Calculated properties

[r²SCAN] 2H-SiC (space group P6_3mc): energy relative to zinc blende = 4.05 meV per atom
[r²SCAN] wurtzite BP (space group P63mc): energy relative to zinc blende = 13.86 meV per atom
[PET-OMAD-S (machine-learned potential)] 4H-ZnS (space group P6_3mc), initial symmetry P63mc: energy relative to zinc blende = 1.04 meV per atom
[PBE+D3(BJ)] cubic ZnSe (space group Fm-3m) (remark: doubtful: it includes the strain energy of another functional's geometry): energy relative to zinc blende = 236.0 meV per atom
[RPBE] hexagonal CdTe: energy relative to zinc blende = 4.26 meV per atom